Zn3CdSn2O8 (Pm, monoclinic) was studied in MACE-MPA-0 (machine-learned potential), where its volume equals 12.6 Å³/atom.